Crystal	Space group	Case	Functional	Wavenumber below which vibrational modes carry 50% of the heat current [cm⁻¹]	Wavenumber below which vibrational modes carry 90% of the heat current [cm⁻¹]
CuCo3Sn2S8	Imm2	T = 300 K	r²SCAN	46	99
Nd3MnGaS7	P63	T = 300 K	r²SCAN	35	77
BaAsSe3	P21/c	T = 600 K	r2SCAN+rVV10	21	64
BaMn2O(PO4)2	C2	at 600 K	r2SCAN+U	56	178